PW91 gives HfTaV$_2$Si$_4$ (Pmmm) a density of states within about 0.2 eV of the Fermi level of 0.619 states/eV per atom.
PW91 gives Cu$_2$CdSn (P-6m2) ((11-20) plane strained biaxially by -1.2%) a density of states within about 0.2 eV of the Fermi level of 0.460 states/eV per atom and a mean Fermi velocity of 9.591 10⁵ m/s.